Calculated properties

DFT (r2SCAN) run on Sb segregated to the coincidence interface between Mo(110) and TiN(001), one impurity atom per 0.84 nm², near-coincidence match of 12:10 surface cells, in-plane rotation 26.2°, misfit accommodated by straining TiN -1.9% and -4.1% (remark: not checked against measurements; an idealized interface, with no sites tried inside the TiN; the fracture surfaces are metastable) finished: free-surface segregation energy of a solute from a substitutional site in bulk Mo to the Mo fracture surface (negative if bound) = -3.34 eV
DFT (r2SCAN) run on Ni at the (530)[001] Σ17 symmetric tilt GB in bcc Mo, solute coverage of one atom per 0.87 nm² (remark: not checked against measurements) finished: free-surface segregation energy, ΔE_seg^FS, relative to substitutional solute in bulk Mo, for the lowest-energy site on either fracture surface (negative = segregation favored) = -1.52 eV